Simulation summary

Crystal; Symmetry; System; Functional; Remark; Defect formation energy at mid-gap [eV]
Sr₃ZnPdO₆; R-3c, No. 167; point defect Li(Zn), defect formation energy minimized over growth conditions; r2SCAN with HSE06 band edges; further charges may be stable; -0.29